DFT results

Compound & System & Functional & Result \\
\hline
gaseous MoSF4 & name: tetrafluorosulfidomolybdenum & ωB97M-V//ωB97X-D3(BJ) & S 3p contribution to the orbital from which the electron is removed in vertical ionisation 66 %; F 2p contribution to the orbital from which the electron is removed in vertical ionisation 16 %; Mo 4d contribution to the orbital from which the electron is removed in vertical ionisation 15 %; root-mean-square radius of the orbital emptied on vertical ionisation 1.6 Å \\
gaseous In(SH)2 & name: bis(sulfanyl)indium & ωB97M-V//ωB97X-D3(BJ) & S 3p contribution to the orbital from which the electron is removed in vertical ionisation 37 %; In 5s contribution to the orbital from which the electron is removed in vertical ionisation 34 %; In 5p contribution to the orbital from which the electron is removed in vertical ionisation 23 %; ionized-orbital character not attributable to occupied free-atom shells (vertical ionization) 6 %; root-mean-square radius of the orbital emptied on vertical ionisation 2.2 Å \\
gaseous Y(SH)3 & name: tris(sulfanyl)yttrium & ωB97M-V//ωB97X-D3(BJ) & S 3p contribution to the orbital from which the electron is removed in vertical ionisation 98 %; root-mean-square radius of the orbital emptied on vertical ionisation 2.7 Å \\
gaseous SFBr & name: bromofluorosulfur & ωB97M-V//ωB97X-D3(BJ) & S 3p contribution to the orbital from which the electron is removed in vertical ionisation 64 %; Br 4p contribution to the orbital from which the electron is removed in vertical ionisation 27 %; F 2p contribution to the orbital from which the electron is removed in vertical ionisation 8 %; root-mean-square radius of the orbital emptied on vertical ionisation 1.6 Å \\
gaseous SnCl4(SMe2) & name: tetrachloro(dimethyl sulfide)tin & ωB97M-V//ωB97X-D3(BJ) & S 3p contribution to the orbital from which the electron is removed in vertical ionisation 66 %; Cl 3p contribution to the orbital from which the electron is removed in vertical ionisation 21 %; H 1s contribution to the orbital from which the electron is removed in vertical ionisation 8 %; root-mean-square radius of the orbital emptied on vertical ionisation 2.1 Å \\